| Crystal | Case | Functional | Remark | Result |
|---|---|---|---|---|
| (101) face of α-cristobalite SiO2 carrying 4.9 NH2 per nm² | etch step (*O)3SiF + HF(g) + H2O(g) → (*O)2SiF2 + *OH + H2O(g) (HF breaking the Si-O back bond, with H2O as the proton's relay), simulation box with 1.63 nm² in-plane area | HSE06-D3(BJ)//r2SCAN+rVV10 with a CCSD(T) cluster correction | not checked against measurements; a better way to the gas may need less; the surface is metastable, as it has a lower form | E_des of the gaseous product 0.45 eV |
| β-Si3N4(0001) with 6.0 NH2 and 6.0 NH per nm² | reaction N-H* + Mn(EtCp)2 → N-Mn(EtCp)* + EtCpH (first ligand exchange), 1.50 nm² cell | rev-vdW-DF2//r2SCAN+rVV10 | not checked against measurements | desorption energy of the volatile product 0.21 eV |